LuGa2AlS6 (R3), +4.5% biaxial strain in the (0001) plane
functional: rev-vdW-DF2
harmonic average of the effective mass of holes over crystal directions: 0.530 mₑ

InLiS (P4/mmm)
functional: AM05
volume: 22.0 Å³ per atom